Relaxed structures from a DFT study of a Si vacancy near the interface of HfSiO4 on Si(001)

They can include metastable forms and reference structures, such as a clean host or a free molecule. Learned potentials proposed many of the starting structures, and made any amorphous part.

A periodic cell (H4Hf19O88Si122, charge +1, net moment 1 μB), relaxed in r2SCAN:
233
Lattice="10.8885 0 0 0 10.8885 0 -1.2979 0.0441 32.6726" pbc="T T T"
O 1.251 3.958 0.035
O 9.274 1.455 0.124
O 3.627 6.84 0.053
Si 4.855 5.792 0.434
Si 5.668 10.264 0.448
Si 0.282 5.228 0.456
Si 8.128 2.517 0.63
Si 7.475 8.668 0.601
Si 10.376 0.374 0.683
Si 2.323 2.9 0.719
Si 2.58 7.94 0.717
Si 9.366 4.191 1.723
Si 6.522 1.247 1.767
Si 6.5 6.888 1.77
Si 3.884 9.542 1.843
Si 3.886 4.159 1.887
Si 9.233 9.581 1.863
Si 1.09 1.431 2.021
Si 1.147 6.731 2.053
Si 5.239 2.702 3.138
Si 7.938 5.51 3.073
Si 2.52 0.021 3.213
Si 10.61 8.191 3.204
Si 7.91 0.035 3.267
Si 10.633 2.86 3.272
Si 5.178 8.164 3.261
Si 2.558 5.439 3.372
Si 6.618 4.098 4.476
Si 9.249 6.834 4.548
Si 1.142 9.542 4.545
Si 3.866 1.4 4.57
Si 9.286 1.433 4.58
Si 6.561 9.537 4.603
Si 1.137 4.112 4.67
Si 3.884 6.837 4.676
Si -0.207 0.048 5.895
Si 5.219 0.032 5.941
Si 7.942 2.782 5.925
Si 5.28 5.439 5.92
Si 10.64 5.507 5.939
Si 2.505 2.73 5.973
Si 2.49 8.216 5.958
Si 7.929 8.182 5.951
Si 1.141 1.368 7.319
Si 6.602 1.397 7.277
Si 3.891 4.113 7.288
Si 9.304 4.124 7.301
Si 6.601 6.798 7.321
Si 1.126 6.856 7.291
Si 3.864 9.566 7.318
Si 9.332 9.563 7.258
Si 7.984 0.029 8.621
Si 5.253 2.751 8.631
Si 2.514 5.504 8.621
Si -0.213 8.215 8.648
Si 2.511 0.028 8.685
Si -0.221 2.763 8.655
Si 7.969 5.463 8.695
Si 5.23 8.173 8.659
Si 3.901 1.416 9.992
Si 9.324 1.38 10.02
Si 6.6 4.077 10.031
Si 1.158 4.154 9.979
Si 3.857 6.83 10.04
Si 9.335 6.854 10.021
Si 1.165 9.528 10.031
Si 6.64 9.535 9.973
Si 5.277 0.016 11.289
Si 2.555 2.831 11.305
Si -0.175 0.02 11.358
Si 7.942 2.705 11.404
Si 5.229 5.443 11.364
Si -0.176 5.517 11.375
Si 2.516 8.198 11.439
Si 7.973 8.188 11.389
Si 1.275 1.403 12.608
Si 9.339 4.118 12.665
Si 6.573 6.804 12.71
Si 3.946 9.614 12.704
Si 9.351 9.561 12.733
Si 6.553 1.309 12.763
Si 3.891 4.107 12.786
Si 1.171 6.828 12.836
Si -0.105 2.74 13.9
Si 2.845 0.343 14.002
Si 7.888 5.373 14.025
Si 5.034 2.513 14.108
Si 5.254 8.227 14.08
Si -0.163 8.282 14.149
Si 7.927 10.831 14.123
Si 2.588 5.494 14.217
Si 9.357 1.44 15.19
Si 1.356 9.81 15.326
Si 1.251 3.947 15.405
Si 9.231 6.82 15.366
Si 6.521 3.966 15.492
Si 6.717 9.333 15.537
Si 3.933 6.96 15.575
Si -0.375 5.252 16.506
Si -0.125 0.239 16.566
Si 8.381 2.978 16.649
Si 5.677 5.829 16.675
Si 2.76 8.677 16.818
Si 7.434 7.447 16.861
Si 2.006 2.377 17.079
O 9.373 4.226 17.087
O 0.679 1.422 17.448
H 10.031 10.247 17.517
O 3.722 9.893 17.577
O 0.322 6.138 17.677
Si 3.576 0.675 17.805
O 8.326 2.104 18.005
H 5.321 5.489 18.077
O 5.114 1.074 18.214
O 2.043 8.266 18.254
O 2.218 3.106 18.513
O 7.63 7.51 18.503
O 2.778 0.546 19.321
Hf 0.537 7.206 19.255
Si 5.671 1.121 19.733
O 9.824 8.607 19.782
O -0.372 0.463 19.868
Hf 8.901 1.889 19.867
Hf 3.118 9.43 19.929
O 7.223 0.852 19.988
O 9.766 5.966 20.041
Hf 1.451 2.102 20.072
O 4.077 7.731 20.115
O -0.18 3.306 20.209
O 4.269 5.022 20.281
O 1.871 6.237 20.25
O 5.16 2.487 20.402
O 8.287 3.734 20.388
Hf 8.173 7.348 20.385
O 1.201 9.175 20.374
Si -0.282 9.851 20.525
O 5.15 10.604 20.544
Si 9.666 4.478 20.741
Si 3.425 6.346 20.71
Si 4.209 3.612 21.073
O 2.693 3.102 21.179
O 7.428 9.077 21.313
O 6.983 6.261 21.676
Si 6.289 10.195 21.722
O 1.349 0.914 21.934
O 9.238 1.615 22.028
O 3.108 9.734 22.084
O -0.684 9.888 22.085
O 9.855 4.774 22.328
O 3.452 6.513 22.302
O 9.2 7.405 22.409
O 6.829 0.581 22.544
O 4.803 3.907 22.59
Si 2.616 0.262 22.783
O 5.561 9.198 22.795
O 3.798 1.297 23.003
Si 7.961 1.652 23.065
Hf -0.244 0.357 23.344
O 7.309 3.107 23.293
Si 9.566 6.067 23.27
Hf 7.261 7.93 23.283
Hf 6.476 4.996 23.351
Hf 3.939 8.064 23.39
O 5.609 6.895 23.913
O 1.933 7.957 24.04
O 8.143 5.947 24.095
O 1.783 10.858 24.152
O 8.816 0.964 24.302
Hf 4.494 2.676 24.262
O -0.079 6.162 24.266
O 7.735 9.145 24.681
Si 1.235 6.786 24.944
O 5.711 1.333 24.987
O -0.318 9.996 24.97
O 5.598 4.352 25.181
O 2.37 5.651 25.216
O 3.857 9.115 25.199
O 2.931 3.098 25.375
Hf 1.681 9.401 25.791
Hf 8.79 10.32 25.824
Si 2.468 4.391 26.241
O 0.902 7.646 26.27
Si 5.873 1.094 26.561
Si 4.467 9.241 26.706
O 7.394 0.673 26.945
O 9.782 1.167 26.942
O 1.013 4.298 26.964
O 4.993 10.725 26.989
O 5.613 8.16 27.074
O 1.137 10.618 27.236
O 5.541 2.478 27.287
Hf 5.675 4.409 27.253
O 3.551 4.628 27.449
O 8.934 9.159 27.405
O 3.107 9.103 27.554
O 7.597 4.693 27.741
Si 0.158 0.789 27.827
O 1.108 2.017 28.379
Si 5.771 7.65 28.636
Hf 8.365 1.098 28.706
O 5.158 6.144 28.656
Hf 0.566 4.09 28.816
O 9.537 3.195 28.903
Si 8.446 8.881 28.917
O 3.538 0.845 29.024
Si 8.621 4.594 28.996
O 7.358 7.669 29.001
O -0.949 5.603 29.064
O -0.628 0.323 29.196
Si 2.308 1.69 29.544
O 5.231 3.809 29.53
O 7.811 10.258 29.474
O 4.885 8.581 29.59
Hf 3.649 5.05 29.716
O 1.598 5.709 29.66
Hf 3.329 9.798 29.704
O 7.127 2.076 29.791
O -1.102 8.511 29.816
O 2.395 3.299 29.881
O 1.607 8.763 29.936
O 7.695 4.556 30.333
Si 6.518 3.409 30.44
Hf 0.169 7.024 30.41
O 1.59 0.637 30.562
Hf 0.181 10.095 30.733
O 3.991 5.387 31.586
O 3.869 10.296 31.57
O -0.957 6.108 31.724
H 6.599 8.317 31.901
O 6.098 3.203 31.975
O -1.03 10.816 32.032
O 0.401 8.433 32.065
H 1.727 2.241 32.297

A periodic cell (H4Hf19O88Si122, charge +2), relaxed in r2SCAN:
233
Lattice="10.8885 0 0 0 10.8885 0 -1.2979 0.0441 32.6726" pbc="T T T"
O 1.221 3.95 0.076
O 3.617 6.843 0.093
O 9.26 1.453 0.159
Si 0.268 5.239 0.447
Si 4.845 5.79 0.425
Si 5.634 10.264 0.437
Si 8.114 2.527 0.63
Si 7.449 8.674 0.614
Si 10.364 0.368 0.694
Si 2.302 2.897 0.743
Si 2.559 7.946 0.717
Si 9.345 4.205 1.731
Si 6.492 1.258 1.761
Si 6.472 6.894 1.785
Si 3.864 4.17 1.9
Si 3.854 9.552 1.854
Si 9.201 9.589 1.883
Si 1.063 1.433 2.048
Si 1.117 6.744 2.058
Si 5.213 2.71 3.148
Si 7.909 5.516 3.083
Si 2.486 0.019 3.233
Si 10.576 8.193 3.216
Si 7.87 0.049 3.274
Si 10.597 2.869 3.285
Si 5.142 8.172 3.271
Si 2.524 5.448 3.378
Si 6.584 4.112 4.494
Si 3.83 1.413 4.581
Si 9.243 1.446 4.594
Si 9.21 6.84 4.566
Si 1.098 9.545 4.565
Si 6.516 9.556 4.614
Si 1.099 4.124 4.681
Si 3.841 6.85 4.689
Si 10.63 0.053 5.909
Si 7.903 2.795 5.947
Si 5.238 5.457 5.934
Si 5.169 0.047 5.961
Si 2.463 2.738 5.982
Si 10.597 5.511 5.957
Si 2.441 8.217 5.98
Si 7.881 8.196 5.959
Si 1.094 1.373 7.327
Si 6.547 1.422 7.299
Si 3.846 4.128 7.297
Si 9.262 4.136 7.332
Si 6.55 6.825 7.34
Si 1.071 6.861 7.319
Si 3.804 9.582 7.337
Si 9.272 9.575 7.276
Si 7.909 0.037 8.636
Si 2.459 5.496 8.639
Si 2.442 0.032 8.714
Si -0.253 2.761 8.675
Si 5.202 2.785 8.662
Si 7.919 5.49 8.711
Si -0.282 8.221 8.666
Si 5.176 8.21 8.68
Si 3.847 1.427 10.002
Si 9.253 1.39 10.02
Si 1.128 4.133 10.016
Si 3.794 6.853 10.037
Si 6.566 9.572 10.025
Si 6.538 4.134 10.065
Si 9.27 6.872 10.058
Si 1.071 9.541 10.064
Si 5.205 0.079 11.349
Si 2.538 2.803 11.362
Si 7.913 2.761 11.396
Si -0.23 5.499 11.37
Si 5.192 5.543 11.404
Si 2.405 8.171 11.444
Si 7.897 8.216 11.428
Si -0.325 10.875 11.398
Si 1.114 1.441 12.613
Si 9.293 4.139 12.701
Si 3.905 9.565 12.7
Si 6.565 1.351 12.805
Si 3.833 4.189 12.81
Si 1.084 6.781 12.85
Si 6.507 6.899 12.818
Si 9.212 9.56 12.849
Si 2.221 10.684 13.767
Si -0.191 2.768 13.983
Si 5.496 3.051 13.979
Si 7.884 5.449 14.046
Si -0.355 8.113 14.159
Si 5.168 8.314 14.224
Si 2.486 5.471 14.266
Si 7.827 10.885 14.269
Si 9.334 1.449 15.303
Si 1.119 9.5 15.401
Si 1.223 3.89 15.491
Si 9.116 6.798 15.527
Si 3.846 6.913 15.59
Si 6.645 4.133 15.669
Si 6.357 9.72 15.794
O 3.535 1.298 16.489
Si -0.134 0.15 16.59
Si -0.398 5.21 16.64
Si 5.623 5.954 16.746
Si 8.395 2.934 16.829
Si 7.285 7.666 16.931
Si 2.712 8.551 16.876
Si 2.2 2.208 16.985
Si 4.63 0.219 17.181
O 0.981 1.135 17.317
O 9.427 4.134 17.284
O 3.748 9.714 17.578
H 9.986 10.276 17.602
O 0.387 6.121 17.706
O 8.128 1.996 18.091
H 5.275 5.547 18.13
O 1.991 8.214 18.288
O 2.391 2.875 18.425
O 7.575 7.594 18.525
Hf 0.55 7.136 19.362
Si 4.699 0.944 19.51
O 3.056 0.591 19.674
O -0.346 0.42 19.839
O 9.873 8.546 19.765
Hf 8.804 1.686 19.978
O 9.769 5.866 19.99
O 4.122 7.697 20.033
Hf 3.143 9.384 19.99
Hf 1.488 2.086 20.09
O 5.032 2.401 20.125
O -0.143 3.25 20.154
O 4.319 5.012 20.215
O 7.453 0.362 20.262
O 1.931 6.226 20.342
O 8.287 3.611 20.414
Hf 8.204 7.282 20.396
O 1.215 9.148 20.403
O 5.161 10.498 20.403
Si -0.277 9.813 20.527
Si 9.668 4.371 20.715
Si 3.515 6.339 20.721
Si 4.248 3.585 20.979
O 2.7 3.168 21.136
O 7.575 8.988 21.282
Si 6.572 10.347 21.427
O 7.011 6.216 21.653
O 1.356 0.929 21.92
O 9.287 1.633 22.087
O 3.14 9.742 22.082
O -0.679 9.893 22.083
O 9.905 4.717 22.286
O 3.648 6.555 22.295
O 9.272 7.348 22.335
O 4.933 3.83 22.457
O 6.863 0.575 22.62
O 5.694 9.232 22.587
Si 2.64 0.277 22.756
O 3.814 1.327 22.926
Si 7.983 1.651 23.12
Si 9.637 6.025 23.22
Hf 7.323 8.003 23.214
Hf 6.537 5.02 23.341
Hf -0.221 0.362 23.35
O 7.341 3.108 23.372
Hf 4.119 8.159 23.359
O 5.724 6.962 23.923
O 2.07 7.971 24.019
O 8.226 5.909 24.054
O 1.818 10.881 24.132
Hf 4.556 2.67 24.193
O 0.031 6.167 24.162
O 8.869 0.97 24.343
O 7.794 9.153 24.666
Si 1.33 6.793 24.875
O 5.677 1.312 25.01
O -0.27 9.991 24.968
O 5.597 4.378 25.149
O 2.433 5.64 25.192
O 3.953 9.198 25.176
O 2.999 3.093 25.326
Hf 1.727 9.404 25.754
Hf 8.831 10.308 25.823
Si 2.514 4.373 26.201
O 0.951 7.644 26.201
Si 5.894 1.102 26.578
Si 4.516 9.272 26.7
O 7.423 0.669 26.927
O 9.812 1.162 26.944
O 1.053 4.271 26.922
O 5.651 8.181 27.08
O 5.026 10.745 27.071
Hf 5.698 4.429 27.208
O 1.167 10.597 27.238
O 5.619 2.502 27.301
O 3.574 4.602 27.439
O 8.953 9.149 27.415
O 3.145 9.094 27.531
O 7.611 4.729 27.729
Si 0.187 0.771 27.821
O 1.121 2.009 28.381
O 5.167 6.146 28.636
Si 5.784 7.652 28.634
Hf 8.385 1.104 28.685
Hf 0.587 4.094 28.768
O 9.555 3.217 28.873
Si 8.45 8.888 28.92
Si 8.636 4.613 28.977
O 7.364 7.675 29.027
O 3.531 0.841 29.054
O -0.93 5.622 29.053
O -0.613 0.317 29.193
O 5.244 3.813 29.546
O 7.822 10.271 29.472
Si 2.301 1.694 29.563
O 1.611 5.717 29.632
O 4.884 8.564 29.6
Hf 3.667 5.044 29.689
Hf 3.331 9.779 29.665
O 7.165 2.08 29.805
O -1.102 8.517 29.831
O 2.395 3.307 29.882
O 1.597 8.769 29.923
O 7.718 4.566 30.324
Si 6.544 3.416 30.431
Hf 0.173 7.023 30.375
O 1.571 0.665 30.597
Hf 0.183 10.105 30.733
O 3.976 5.394 31.584
O 3.841 10.272 31.57
O -0.942 6.11 31.722
H 6.585 8.313 31.922
O 6.119 3.22 31.974
O 0.407 8.434 32.062
O -1.031 10.805 32.061
H 1.71 2.232 32.329

A periodic cell (H4Hf19O88Si122, charge +1, net moment 1 μB), relaxed in r2SCAN:
233
Lattice="10.8885 0 0 0 10.8885 0 -1.2979 0.0441 32.6726" pbc="T T T"
O 9.255 1.446 0.143
O 1.22 3.949 0.066
O 3.607 6.832 0.075
Si 0.263 5.235 0.448
Si 4.839 5.784 0.423
Si 5.634 10.259 0.436
Si 8.112 2.519 0.626
Si 7.446 8.668 0.613
Si 10.359 0.364 0.687
Si 2.297 2.895 0.74
Si 2.558 7.938 0.715
Si 9.342 4.197 1.727
Si 6.491 1.253 1.759
Si 6.466 6.889 1.781
Si 3.853 9.543 1.846
Si 3.86 4.164 1.897
Si 9.2 9.585 1.879
Si 1.056 1.428 2.039
Si 1.116 6.739 2.054
Si 5.208 2.703 3.146
Si 7.904 5.509 3.079
Si 2.482 0.013 3.223
Si 10.573 8.188 3.215
Si 7.868 0.044 3.274
Si 10.596 2.863 3.284
Si 5.14 8.168 3.27
Si 2.521 5.444 3.378
Si 6.581 4.106 4.49
Si 3.822 1.4 4.571
Si 9.241 1.441 4.595
Si 9.207 6.834 4.56
Si 1.097 9.541 4.562
Si 6.513 9.551 4.615
Si 1.096 4.118 4.68
Si 3.838 6.845 4.689
Si 10.631 0.049 5.91
Si 7.897 2.79 5.946
Si 5.236 5.449 5.933
Si 5.162 0.043 5.958
Si 2.462 2.727 5.976
Si 10.594 5.508 5.955
Si 2.44 8.215 5.981
Si 7.882 8.189 5.957
Si 1.093 1.369 7.331
Si 6.537 1.417 7.294
Si 3.843 4.113 7.289
Si 9.258 4.133 7.33
Si 6.549 6.82 7.338
Si 1.069 6.858 7.317
Si 3.802 9.579 7.341
Si 9.271 9.569 7.276
Si 7.902 0.037 8.628
Si 2.461 5.482 8.625
Si 2.442 0.029 8.722
Si -0.262 2.758 8.675
Si 5.198 2.778 8.664
Si 7.918 5.488 8.713
Si -0.276 8.223 8.671
Si 5.175 8.198 8.681
Si 3.847 1.426 10.014
Si 9.245 1.378 10.014
Si 1.124 4.134 10.01
Si 3.784 6.836 10.025
Si 6.567 9.568 10.021
Si 6.538 4.129 10.068
Si 9.272 6.873 10.058
Si 1.073 9.539 10.075
Si 5.201 0.056 11.354
Si 2.514 2.797 11.363
Si 7.914 2.755 11.398
Si -0.225 5.505 11.372
Si 5.189 5.537 11.402
Si 2.435 8.165 11.431
Si 7.906 8.222 11.431
Si -0.316 10.901 11.396
Si 1.119 1.41 12.616
Si 9.299 4.139 12.699
Si 3.863 9.567 12.689
Si 6.562 1.341 12.799
Si 3.819 4.183 12.8
Si 1.092 6.799 12.844
Si 6.509 6.902 12.811
Si 9.229 9.57 12.846
Si 2.403 10.87 13.895
Si -0.167 2.773 13.967
Si 5.469 3.027 13.964
Si 7.896 5.46 14.041
Si -0.309 8.16 14.173
Si 5.168 8.337 14.196
Si 2.492 5.485 14.261
Si 7.843 10.896 14.272
Si 9.36 1.46 15.306
Si 1.173 9.565 15.37
Si 1.23 3.902 15.488
Si 9.138 6.822 15.5
Si 6.646 4.136 15.635
Si 3.858 6.936 15.578
Si 6.359 9.727 15.785
Si -0.094 0.167 16.596
O 3.571 1.359 16.575
Si -0.399 5.223 16.623
Si 5.633 5.957 16.724
Si 8.394 2.947 16.811
Si 7.296 7.669 16.911
Si 2.711 8.577 16.861
Si 2.21 2.248 17.007
Si 4.646 0.236 17.199
O 9.42 4.153 17.274
O 0.996 1.169 17.358
O 3.746 9.735 17.607
H 10.014 10.296 17.602
O 0.379 6.125 17.708
O 8.125 2.023 18.09
H 5.293 5.558 18.112
O 2.017 8.206 18.29
O 2.382 2.929 18.448
O 7.579 7.596 18.515
Hf 0.552 7.149 19.347
Si 4.707 0.955 19.516
O 3.061 0.612 19.686
O -0.356 0.436 19.841
O 9.872 8.554 19.764
Hf 3.141 9.392 19.943
Hf 8.798 1.706 19.966
O 9.765 5.878 19.992
Hf 1.483 2.097 20.073
O 5.033 2.413 20.136
O 4.119 7.708 20.072
O -0.155 3.258 20.153
O 4.302 5.021 20.222
O 7.451 0.378 20.263
O 8.279 3.626 20.426
O 1.917 6.241 20.355
Hf 8.203 7.293 20.379
O 1.216 9.177 20.379
O 5.161 10.505 20.411
Si -0.279 9.827 20.518
Si 9.664 4.383 20.714
Si 3.499 6.345 20.736
Si 4.234 3.591 20.979
O 2.688 3.169 21.147
O 7.572 8.997 21.275
Si 6.571 10.357 21.422
O 7.009 6.226 21.65
O 1.35 0.937 21.92
O 9.288 1.642 22.09
O 3.134 9.743 22.07
O -0.677 9.897 22.077
O 9.907 4.727 22.286
O 3.632 6.542 22.314
O 9.265 7.358 22.339
O 4.924 3.837 22.458
O 6.864 0.58 22.621
O 5.694 9.24 22.587
Si 2.636 0.276 22.742
O 3.811 1.326 22.929
Si 7.982 1.659 23.117
Si 9.63 6.033 23.218
Hf 7.316 8.01 23.203
Hf -0.222 0.371 23.338
Hf 6.53 5.032 23.329
Hf 4.107 8.17 23.337
O 7.332 3.114 23.37
O 5.718 6.968 23.912
O 2.059 7.976 24.014
O 8.22 5.908 24.052
O 1.817 10.881 24.124
Hf 4.558 2.672 24.184
O 0.021 6.173 24.168
O 8.865 0.976 24.342
O 7.794 9.15 24.664
Si 1.323 6.799 24.873
O 5.683 1.319 25.005
O -0.271 9.997 24.963
O 5.596 4.384 25.149
O 2.424 5.644 25.192
O 3.949 9.193 25.167
O 3 3.098 25.321
Hf 1.724 9.409 25.741
Hf 8.83 10.31 25.812
Si 2.514 4.375 26.197
O 0.948 7.651 26.2
Si 5.894 1.103 26.572
Si 4.513 9.27 26.691
O 7.422 0.669 26.927
O 9.812 1.165 26.944
O 1.054 4.268 26.921
O 5.65 8.182 27.072
O 5.023 10.745 27.056
Hf 5.697 4.428 27.201
O 1.172 10.604 27.228
O 5.615 2.501 27.297
O 3.574 4.604 27.434
O 8.956 9.155 27.409
O 3.146 9.095 27.526
O 7.612 4.724 27.725
Si 0.187 0.77 27.817
O 1.12 2.008 28.382
O 5.169 6.146 28.631
Si 5.785 7.652 28.626
Hf 8.387 1.1 28.682
Hf 0.587 4.092 28.768
O 9.555 3.212 28.874
Si 8.454 8.887 28.913
O 3.532 0.842 29.05
Si 8.636 4.607 28.974
O -0.931 5.616 29.049
O 7.367 7.674 29.014
O -0.609 0.31 29.188
O 5.242 3.812 29.542
O 7.825 10.267 29.47
Si 2.302 1.693 29.562
O 1.61 5.715 29.63
O 4.888 8.564 29.593
Hf 3.668 5.044 29.688
Hf 3.334 9.779 29.664
O 7.162 2.078 29.794
O -1.099 8.511 29.824
O 2.396 3.306 29.879
O 1.602 8.768 29.921
O 7.716 4.562 30.32
Si 6.541 3.411 30.427
Hf 0.172 7.019 30.382
O 1.573 0.662 30.594
Hf 0.184 10.101 30.733
O 3.975 5.391 31.579
O 3.846 10.271 31.563
O -0.948 6.105 31.718
H 6.58 8.308 31.92
O 6.115 3.212 31.967
O -1.037 10.8 32.05
O 0.403 8.43 32.058
H 1.703 2.231 32.324

A periodic cell (H4Hf19O88Si122), relaxed in r2SCAN:
233
Lattice="10.8885 0 0 0 10.8885 0 -1.2979 0.0441 32.6726" pbc="T T T"
O 1.251 3.968 0.038
O 3.624 6.847 0.045
O 9.277 1.465 0.123
Si 4.852 5.799 0.434
Si 5.665 10.271 0.448
Si 0.279 5.235 0.463
Si 8.128 2.523 0.631
Si 7.475 8.679 0.61
Si 10.376 0.382 0.686
Si 2.323 2.911 0.728
Si 2.578 7.946 0.718
Si 9.361 4.201 1.729
Si 6.521 1.258 1.77
Si 6.495 6.898 1.775
Si 3.88 9.552 1.844
Si 3.884 4.173 1.895
Si 9.233 9.595 1.873
Si 1.088 1.441 2.027
Si 1.145 6.743 2.058
Si 5.239 2.716 3.146
Si 7.935 5.523 3.082
Si 2.519 0.034 3.22
Si 10.61 8.206 3.216
Si 7.908 0.05 3.278
Si 10.631 2.872 3.281
Si 5.175 8.176 3.268
Si 2.556 5.454 3.382
Si 6.615 4.114 4.489
Si 3.863 1.416 4.578
Si 9.283 1.449 4.595
Si 9.246 6.849 4.56
Si 1.141 9.559 4.559
Si 6.558 9.553 4.614
Si 1.133 4.128 4.681
Si 3.88 6.853 4.689
Si -0.207 0.067 5.913
Si 7.939 2.8 5.941
Si 5.278 5.457 5.936
Si 5.216 0.051 5.951
Si 2.504 2.747 5.986
Si 10.637 5.524 5.954
Si 2.489 8.235 5.974
Si 7.927 8.199 5.966
Si 1.142 1.39 7.341
Si 6.597 1.415 7.293
Si 3.888 4.132 7.305
Si 9.299 4.145 7.321
Si 6.599 6.817 7.341
Si 1.121 6.878 7.308
Si 3.865 9.587 7.334
Si 9.33 9.582 7.277
Si 7.981 0.053 8.64
Si 2.512 5.527 8.638
Si 2.515 0.048 8.707
Si -0.224 2.786 8.678
Si 5.251 2.772 8.653
Si 7.965 5.484 8.721
Si -0.214 8.237 8.671
Si 5.231 8.198 8.68
Si 3.905 1.436 10.02
Si 9.32 1.403 10.043
Si 1.15 4.187 10.001
Si 9.33 6.88 10.049
Si 6.645 9.558 9.999
Si 6.593 4.099 10.059
Si 3.853 6.855 10.058
Si 1.164 9.555 10.055
Si 5.293 0.042 11.323
Si 2.546 2.857 11.32
Si -0.18 0.045 11.384
Si 7.937 2.723 11.432
Si 5.222 5.474 11.389
Si -0.18 5.553 11.409
Si 7.979 8.218 11.425
Si 2.519 8.228 11.462
Si 1.27 1.431 12.63
Si 9.334 4.143 12.69
Si 6.556 6.845 12.736
Si 3.962 9.626 12.727
Si 6.583 1.319 12.811
Si 3.885 4.123 12.8
Si 9.353 9.603 12.778
Si 1.168 6.875 12.873
Si -0.119 2.757 13.934
Si 2.891 0.401 13.995
Si 7.873 5.408 14.039
Si 4.989 2.484 14.112
Si 5.302 8.298 14.137
Si 2.567 5.505 14.23
Si -0.15 8.347 14.207
Si 7.906 10.795 14.21
Si 9.357 1.454 15.241
Si 1.189 4.007 15.446
Si 9.176 6.898 15.389
Si 1.401 9.918 15.381
Si 6.485 3.986 15.477
Si 3.934 6.97 15.543
Si 6.515 9.546 15.72
Si -0.451 5.311 16.471
Si 8.338 3.015 16.648
Si -0.078 0.348 16.672
Si 5.678 5.867 16.659
O 3.088 1.517 16.809
Si 7.371 7.558 16.819
Si 2.781 8.654 16.805
O 9.338 4.256 17.099
Si 1.923 2.669 17.322
H 10.078 10.298 17.567
O 0.636 1.541 17.693
O 0.296 6.148 17.666
O 3.795 9.795 17.664
Si 3.76 0.544 17.872
O 8.248 2.155 18.028
H 5.316 5.523 18.062
O 5.254 0.994 18.265
O 2.056 8.242 18.257
O 7.593 7.523 18.496
Hf 0.537 7.183 19.239
O 2.854 0.513 19.288
Si 5.763 1.073 19.786
Hf 8.911 1.889 19.835
O 9.815 8.574 19.785
O -0.386 0.422 19.88
Hf 1.365 1.96 19.911
Hf 3.117 9.362 19.895
O 9.77 5.945 20.033
O 7.307 0.774 20.05
O -0.142 3.296 20.148
O 4.095 7.688 20.13
O 1.882 6.202 20.229
O 4.284 4.986 20.266
Hf 8.158 7.316 20.339
O 5.276 2.468 20.412
O 8.319 3.714 20.418
O 1.197 9.158 20.368
Si -0.293 9.808 20.534
O 5.19 10.579 20.582
Si 9.706 4.458 20.728
Si 3.431 6.3 20.703
O 2.721 2.988 20.899
Si 4.216 3.544 21.006
O 7.438 9.024 21.337
O 6.965 6.219 21.66
Si 6.314 10.152 21.752
O 1.351 0.874 21.871
O 9.267 1.611 22.032
O 3.122 9.7 22.068
O -0.692 9.855 22.094
O 9.923 4.743 22.316
O 3.446 6.473 22.299
O 9.199 7.356 22.41
O 6.86 0.533 22.576
O 4.74 3.863 22.555
Si 2.618 0.238 22.73
O 5.575 9.163 22.821
O 3.782 1.295 22.955
Si 7.977 1.636 23.054
Hf -0.235 0.353 23.315
O 7.285 3.075 23.263
Hf 6.446 4.964 23.292
Si 9.57 6.019 23.261
Hf 7.274 7.877 23.275
Hf 3.936 8.034 23.374
O 5.605 6.853 23.901
O 1.925 7.937 24.024
O 8.133 5.869 24.063
O 1.787 10.85 24.109
Hf 4.47 2.653 24.241
O 8.83 0.959 24.3
O -0.098 6.141 24.288
O 7.764 9.098 24.672
Si 1.224 6.776 24.939
O 5.673 1.302 24.978
O -0.306 9.997 24.958
O 5.576 4.316 25.157
O 2.362 5.644 25.215
O 3.849 9.097 25.188
O 2.907 3.083 25.359
Hf 1.676 9.4 25.763
Hf 8.795 10.304 25.8
Si 2.461 4.378 26.232
O 0.898 7.649 26.259
Si 5.865 1.071 26.548
Si 4.456 9.222 26.696
O 7.392 0.656 26.92
O 9.781 1.161 26.934
O 1.009 4.29 26.962
O 4.995 10.7 26.993
O 5.602 8.138 27.058
Hf 5.668 4.388 27.225
O 1.151 10.632 27.206
O 5.546 2.457 27.279
O 3.55 4.607 27.435
O 8.944 9.154 27.394
O 3.1 9.09 27.547
O 7.591 4.68 27.723
Si 0.16 0.782 27.814
O 1.101 2.012 28.38
O 5.158 6.127 28.644
Si 5.769 7.634 28.621
Hf 8.364 1.085 28.684
Hf 0.562 4.085 28.814
O 9.533 3.187 28.889
Si 8.448 8.872 28.903
O 3.527 0.837 29.023
Si 8.616 4.585 28.978
O 7.358 7.66 28.979
O -0.954 5.595 29.056
O -0.626 0.305 29.179
Si 2.299 1.684 29.547
O 5.225 3.792 29.525
O 7.807 10.248 29.457
O 4.885 8.565 29.577
Hf 3.652 5.039 29.714
O 1.595 5.704 29.655
Hf 3.332 9.787 29.701
O 7.13 2.066 29.775
O -1.105 8.502 29.811
O 2.391 3.294 29.879
O 1.606 8.765 29.932
O 7.689 4.548 30.315
Si 6.518 3.396 30.429
Hf 0.168 7.021 30.414
O 1.579 0.642 30.571
Hf 0.176 10.095 30.735
O 3.984 5.389 31.581
O 3.873 10.29 31.564
O -0.959 6.108 31.721
H 6.6 8.331 31.908
O 6.103 3.196 31.965
O -1.036 10.819 32.029
O 0.398 8.433 32.06
H 1.729 2.255 32.304
